Calculated properties

With TM, we obtain for CuAu2In4 [R-3m] a density of states N(E) averaged over approximately EF ± 0.2 eV of 0.380 states/eV per atom. Calculations on NbB4 [P63/mmc] with LDA yield a density of states N(E) averaged over approximately EF ± 0.2 eV of 0.303 states/eV per atom. Calculations on Hf2CuGe [P4/mmm] with GGA-PBEsol yield a density of states N(E) averaged over approximately EF ± 0.2 eV of 0.701 states/eV per atom, a mean Fermi velocity ⟨vF⟩ of 3.483 10⁵ m/s, a G_VRH of 41.44 GPa, an aggregate Young's modulus Y (VRH) of 113.0 GPa, a second-order elastic constant C11 of 170.5 GPa and a second-order elastic constant C12 of 115.1 GPa. Calculations on Hf4ZnCu [P4/mmm] with GGA-PBEsol yield a density of states N(E) averaged over approximately EF ± 0.2 eV of 0.730 states/eV per atom, a G_VRH of 53.72 GPa, an aggregate Young's modulus Y (VRH) of 140.8 GPa, a second-order elastic constant C11 of 191.5 GPa, a second-order elastic constant C12 of 81.11 GPa and a second-order elastic constant C13 of 103.4 GPa.